First-principles data

Al1 S1 Se3 Ta1 (C2/m, monoclinic)
functional: r²SCAN+D3(BJ)
remark: doubtful: the cell and its end members may not have kept one structure
enthalpy of mixing ΔH_mix from the P2/m end members AlTaS4 and AlTaSe4: 2.117 meV atom⁻¹

Al1 S2 Se2 Ta1 (P-1, triclinic)
functional: HSE06+D3(BJ)
remark: doubtful: it includes the strain energy of another functional's geometry
enthalpy of mixing ΔH_mix from the P2/m end members AlTaS4 and AlTaSe4: 5.313 meV atom⁻¹